Calculated properties

Formula & System & Functional & Remark & Adsorption energy before reaction (negative if bound) [eV] & Reaction energy (from the separated reactants to the product) [eV] \\
\hline
β-Si3N4(0001) with NH2 and NH coverages of 6.0 and 6.0 nm⁻² & etch step (*N)2(*NH)Si(OCH3) + H2O(g) → (*N)2Si(OCH3)(OH)···*NH2 (H2O adding across the Si-N back bond (to *NH)), supercell cross-section 1.50 nm² & HSE06-D3(BJ)//r2SCAN+rVV10 & not checked against measurements & -0.48 & 0.92 \\
H-covered Ge(110) & reaction GeH2(g) + H* → GeH3* (insertion in a surface bond) at a surface Ge atom, 1.36 nm² cell & r2SCAN+rVV10 & not checked against measurements & -1.01 & -2.35 \\